First-principles data

the reaction MoCp(CO)2(NO)* → Mo(CO)2(NO)* + (Cp)* on Mo(110) precovered with 4.6 H per nm², 1.75 nm² cell
functional: RPBE//rev-vdW-DF2
remark: DFT didn't follow the whole path; the clean surface's value is doubtful
TS energy shift, covered minus clean surface, gas-referenced: 0.24 eV

reaction Rh(acac)(CO)2* → Rh(CH3C(O)CHC(CH2)O)(CO)2* + H* on Rh(111) precovered with 10.2 O per nm², 1.57 nm² cell, acac: acetylacetonate
functional: r2SCAN+rVV10//rev-vdW-DF2
remark: the same calculation in rev-vdW-DF2 missed its lab check on clean surfaces' barriers; the slab's lower magnetic state isn't used; it binds differently on the clean surface
TS energy shift, covered minus clean surface, gas-referenced: 3.78 eV

surface reaction HCHO_ads → HCO_ads + H_ads on Ir(111) with 13.6 × 10¹⁴ cm⁻² of preadsorbed F, cell cross-section 1.03 nm^2
functional: optB88-vdW//rev-vdW-DF2
remark: the same calculation in rev-vdW-DF2 missed its lab check on clean surfaces' barriers; the clean surface's value is doubtful
TS energy shift, covered minus clean surface, gas-referenced: -0.25 eV

the reaction Ru(EtCp)(dmpd)* + H* → Ru(dmpd)* + EtCpH* on Ru(0001) precovered with 10.1 H per nm², 1.59 nm² cell, EtCpH: 1-ethylcyclopentadiene, dmpd: 2,4-dimethylpentadienyl
functional: r2SCAN+rVV10//rev-vdW-DF2
remark: the same calculation in rev-vdW-DF2 missed its lab check on clean surfaces' barriers; the search may have missed a lower arrangement of the layer; the clean surface's value is doubtful; only an estimate, as no saddle converged; the clean surface's cell may differ in width; it binds differently on the clean surface
TS energy shift, covered minus clean surface, gas-referenced: 1.13 eV